| Compound | Symmetry | Functional | Result |
|---|---|---|---|
| Sr<sub>3</sub>Ag<sub>8</sub>TiNb<sub>3</sub>O<sub>13</sub> | P-1, no. 2 | r2SCAN+rVV10 | highest plasma frequency of any direction 3.97 eV; plasma frequency along a 3.83 eV; plasma frequency along b 3.84 eV; root-mean-square Fermi velocity 7.47 10⁵ m/s; resistivity times mean free path 45.6 10⁻¹⁶ Ω m²; resistivity times mean free path, along the best axis 27.4 10⁻¹⁶ Ω m² |
| Bi<sub>3</sub>S<sub>4</sub> | R-3m, no. 166 | r2SCAN+D4 | highest plasma frequency of any direction 3.54 eV; resistivity times mean free path 32.3 10⁻¹⁶ Ω m²; resistivity times mean free path, along the best axis 22.6 10⁻¹⁶ Ω m²; resistivity times mean free path, along the worst axis 232.8 10⁻¹⁶ Ω m² |
| YBi<sub>2</sub>Se<sub>4</sub> | R-3m, no. 166 | r2SCAN+D4 | highest plasma frequency of any direction 2.77 eV; resistivity times mean free path 32.4 10⁻¹⁶ Ω m²; resistivity times mean free path, along the best axis 24.8 10⁻¹⁶ Ω m²; resistivity times mean free path, along the worst axis 83.9 10⁻¹⁶ Ω m² |